crystal & space group & theory & remark & phonon ω_min (imaginary modes negative) [cm-1] & phonon cut-off frequency ν_max [cm-1] \\
\hline
Sr₂FeTaO₆ & Fm3̄m & r2SCAN+U & has imaginary modes & -121 & 865 \\